At the rev-vdW-DF2 level, the band of the Si-O stretch of O bonded to Ru and Si (mixed with the Si-O stretch of OH bonded to Si; one mode per cell) at the reacting site before the step O-H* + O-Ru(EtCp)* → (O)2Ru* + EtCpH (earlier: Ru(EtCp)(dmpd) binds at O-H and loses dmpd as Hdmpd; dmpd = 2,4-dimethylpentadienyl) on SiO2 (amorphous, surface OH: 4.1 nm⁻²) (1.5 nm² cell) (remark: such values missed their lab check in r2SCAN+rVV10; one small patch, and a learned potential made the glass) shows a harmonic wavenumber of 974 cm-1. At the HSE06 at r2SCAN's lattice level, a nearest-neighbor B_Ga–Ga_i pair in wurtzite gallium(III) nitride (charge 0, Cs symmetry, local vibrational mode: the 2nd highest of 4, mostly of atoms other than the defect's B) shows a harmonic wavenumber of 787 cm-1. At the r2SCAN+rVV10 level, the band of the C-C stretch of CH3 bonded to C (mixed with the rock of CH3 bonded to C; skeletal bend at C bonded to three C and N; the highest in wavenumber of 3 such; 4 modes per cell) at the reacting site after the step Si-H* + Mo(NtBu)2(NMe2)2 → Si-Mo(NtBu)2(NMe2)* + HNMe2 on H-terminated Si(100)-(2×1) (one H per dimer atom) (1.2 nm² cell) (remark: the product may have lower forms) shows a harmonic wavenumber (intensity-weighted mean) of 1229 cm-1 and a harmonic wavenumber with D in place of H of 1195 cm-1. At the r²SCAN level, C on Ge's site next to interstitial H in diamond-cubic Ge (space group Fd-3m) (at the measured lattice, charge 0, C3v symmetry, local vibrational mode: the 4th highest of 4) shows a harmonic wavenumber of 471 cm-1, a harmonic wavenumber (D in place of the defect's H) of 456 cm-1 and a harmonic wavenumber (¹³C in place of ¹²C at the defect's C) of 456 cm-1. According to rev-vdW-DF2, the band of the O-H stretch of OH bonded to two Al (the lower in wavenumber of 2 such; 2 modes per cell) at the reacting site before the step O-H* + HfBr4 → O-HfBr3* + HBr on hydroxylated (0001) surface of α-Al2O3 at a bridging OH coverage of 15.3 nm⁻² (1.4 nm² cell) (remark: such values missed their lab check in r2SCAN+rVV10) has a harmonic wavenumber (intensity-weighted mean) of 3672 cm-1. At the HSE06 at r2SCAN's lattice level, a nearest-neighbor As_Ga–B_Ga pair in zinc-blende gallium(III) arsenide (space group F-43m) (charge 0, Cs symmetry, local vibrational mode: the 3rd highest of 3) shows a harmonic wavenumber (64-site cell, one k-point) of 501 cm-1. According to rev-vdW-DF2, the band of the bend of OH bonded to two Hf (the lower in wavenumber of 2 such; 2 modes per cell) at the reacting site after the step O-H* + MoOCl4 → O-MoOCl3* + HCl on hydroxylated m-HfO2(-111) with 2.3 terminal and 2.3 bridging OH groups per nm² (1.3 nm² cell) (remark: such values missed their lab check in r2SCAN+rVV10; other bonds also changed, which the equation doesn't show; the product may have lower forms; less sure, as it couples to atoms that were held) has a harmonic wavenumber (intensity-weighted mean) of 723 cm-1. According to HSE06 at r2SCAN's lattice, the point defect H_i in zinc-blende gallium(III) phosphide (space group F-43m) (charge +1, C3v symmetry, local vibrational mode: the highest of 4, mainly a stretch of P-H) (remark: rough, as the stretch pulls hard on its neighbours) has a harmonic wavenumber (64-site cell, one k-point) of 2457 cm-1. At the PBEsol at r2SCAN's lattice level, a nearest-neighbor Y_Al–H_i pair in wurtzite aluminium nitride (space group P63mc) (charge -1, Cs symmetry, local vibrational mode: the 3rd highest of 3) shows a harmonic wavenumber of 1246 cm-1. At the rev-vdW-DF2 level, the band of the antisymmetric C-H stretch of CH3 bonded to Si (6 modes per cell) at the reacting site after the step SiMe3(NMe2) → SiMe3* + NMe2* on Ru(0001) with a (2×2) O adlayer at quarter-monolayer coverage in hcp hollows (1.0 nm² cell) (remark: such values missed their lab check in r2SCAN+rVV10; the product may have lower forms) shows a harmonic wavenumber (intensity-weighted mean) of 3009 cm-1. At the r²SCAN level, N on P's site next to interstitial H in zinc-blende InP (space group F-43m) (charge +1, C3v symmetry, local vibrational mode: the highest of 4, mainly a stretch of N-H) shows a harmonic wavenumber of 3332 cm-1, a harmonic wavenumber (64-site cell, one k-point) of 3338 cm-1, a harmonic wavenumber (D in place of the defect's H) of 2432 cm-1 and a harmonic wavenumber (¹⁵N in place of ¹⁴N at the defect's N) of 3325 cm-1. At the rev-vdW-DF2 level, the band of the bend of CH bonded to two C and Ru (mixed with the C-C stretch of CH bonded to two C and Ru; the 3rd highest in wavenumber of 5 such; 5 modes per cell) at the reacting site after the step Ru(EtCp)2 → C14H17Ru* + H* (Ru(EtCp)2 dissociates at a C-H bond of an ethyl's CH3) on bare Ir(111) (1.0 nm² cell) (remark: such values missed their lab check in r2SCAN+rVV10; the product may have lower forms) shows a harmonic wavenumber (intensity-weighted mean) of 1027 cm-1. At the HSE06 level, a nearest-neighbor O_N–H_i pair in hexagonal boron nitride (at the measured lattice, charge 0, Cs symmetry, local vibrational mode: the only one, mainly a stretch of B-H) shows a harmonic wavenumber of 2676 cm-1. At the PBEsol level, the band of the C-H stretch of CH3 bonded to N (the lower in wavenumber of 2 such; one mode per cell) at the reacting site after the step SiMe3(NMe2) → SiMe3* + NMe2* on clean Mo(110) surface (1.1 nm² cell) (remark: such values missed their lab check in r2SCAN+rVV10; the product may have lower forms) shows a harmonic wavenumber of 2746 cm-1. At the r2SCAN+rVV10 level, the band of the antisymmetric N-H stretch of weakly hydrogen-bonded NH2 bonded to Hf and Si (one mode per cell) at the reacting site after the step N-H* + HfCl4 → N-HfCl3* + HCl on amorphous Si3N4 with 4.3 NH2 and 4.3 NH per nm² (1.2 nm² cell) (remark: such values missed their lab check in r2SCAN+rVV10; one small patch, and a learned potential made the glass; the product may have lower forms) shows a harmonic wavenumber of 3531 cm-1 and a harmonic wavenumber with D in place of H of 2600 cm-1. According to r2SCAN+rVV10, the band of the O-H stretch of weakly hydrogen-bonded OH bonded to Ga (one mode per cell) at the reacting site before the step O-H* + WF6 → O-WF5* + HF on InGaZnO4 (amorphous, surface OH: 6.9 nm⁻²) (1.2 nm² cell) (remark: such values missed their lab check in r2SCAN+rVV10; one small patch, and a learned potential made the glass) has a harmonic wavenumber of 3688 cm-1 and a harmonic wavenumber with D in place of H of 2685 cm-1. According to rev-vdW-DF2, the band of the bend of SiH bonded to two Ge and Si (mixed with the bend of SiH bonded to three Ge; the higher in wavenumber of 2 such; one mode per cell) at the reacting site before the step H* + H* → H2(g) (at neighbouring atoms of two dimers in one row (Si-H and Si-H)) on otherwise clean Si0.25Ge0.75(001)-2×1 (2.5 nm² cell) has a harmonic wavenumber of 582 cm-1. At the RPBE at r2SCAN's lattice level, a nearest-neighbor N_O–H_i pair in tetragonal germanium oxide (charge +1, Cs symmetry, local vibrational mode: the 2nd highest of 3, a bend or wag of H across its bond to O) shows a harmonic wavenumber of 1261 cm-1. At the r²SCAN level, Si on La's site next to Sr on La's site in hexagonal La2O3 (space group P-3m1) (charge 0, C1 but nearly Cs symmetry, local vibrational mode: the 2nd highest of 4) (remark: its lab check passed, but had no case like this) shows a harmonic wavenumber of 849 cm-1 and a harmonic wavenumber (³⁰Si in place of ²⁸Si at the defect's Si) of 836 cm-1. At the r²SCAN level, La on Zr's site next to Si on Hf's site in HfZrO4 (space group Pc) (polar orthorhombic phase, Hf and Zr in alternate (001) planes, charge -1, C1 symmetry, local vibrational mode: the 3rd highest of 3) (remark: its lab check passed, but had no case like this; may lie within the host's longitudinal optical band) shows a harmonic wavenumber of 804 cm-1 and a harmonic wavenumber (³⁰Si in place of ²⁸Si at the defect's Si) of 800 cm-1. According to r²SCAN, a nearest-neighbor As_B–C_As pair in cubic boron monoarsenide (charge -1, C3v symmetry, local vibrational mode: the 4th highest of 4, 2-fold degenerate, in a phonon gap) (remark: its lab check passed, but had no case like this; the cell may be too small; may depend on the cell's size and k-points) has a harmonic wavenumber of 392 cm-1 and a harmonic wavenumber (¹³C in place of ¹²C at the defect's C) of 387 cm-1. According to r²SCAN, F on S's site next to O on S's site in 2H-MoS2 (space group P63/mmc) (2H polytype, at the measured lattice, charge 0, Cs symmetry, local vibrational mode: the 2nd highest of 4) has a harmonic wavenumber of 512 cm-1 and a harmonic wavenumber (¹⁸O in place of ¹⁶O at the defect's O) of 487 cm-1. According to HSE06 at r2SCAN's lattice, a nearest-neighbor Zr_Y–O_i pair in cubic yttrium(III) oxide (space group Ia-3) (charge -2, C1 symmetry, local vibrational mode: the 2nd highest of 2) (remark: its lab check passed, but had no case like this; may lie within the host's longitudinal optical band) has a harmonic wavenumber of 628 cm-1. According to PBEsol, the band of the Hf-O stretch of O bonded to Hf and two Zr (mixed with the skeletal bend at Zr bonded to seven O; one mode per cell) at the reacting site before the step HfCl3* → HfCl2* + Cl* (earlier: HfCl4 dissociates at its bond to Cl) on bare monoclinic ZrO2(-111) (1.3 nm² cell) (remark: such values missed their lab check in r2SCAN+rVV10) has a harmonic wavenumber of 662 cm-1. At the r²SCAN level, a nearest-neighbor Zn_Sn–H_i pair in rutile stannic oxide (charge -1, C1 symmetry, local vibrational mode: the highest of 2, mainly a stretch of O-H) (remark: rough, as the stretch pulls hard on its neighbours) shows a harmonic wavenumber of 3410 cm-1, a harmonic wavenumber (D in place of the defect's H) of 2483 cm-1 and a harmonic wavenumber (¹⁸O in place of ¹⁶O at an O 0.98 Å from the defect's H) of 3399 cm-1. According to r2SCAN+rVV10, the band of the antisymmetric C-H stretch of CH3 bonded to Si (6 modes per cell) at the reacting site after the step SiMe3(NMe2) → SiMe3* + NMe2* on clean Ag(111) surface (1.2 nm² cell) (remark: such values missed their lab check in r2SCAN+rVV10; the product may have lower forms) has a harmonic wavenumber (intensity-weighted mean) of 3061 cm-1, an anharmonic wavenumber (Morse estimate) of 2930 cm-1 and a harmonic wavenumber with D in place of H of 2263 cm-1. At the PBEsol at r2SCAN's lattice level, Hf on Al's site next to interstitial H in rhombohedral LaAlO3 (space group R-3c) (charge 0, C1 symmetry, local vibrational mode: the 3rd highest of 3 found about its light atoms) shows a harmonic wavenumber of 1139 cm-1.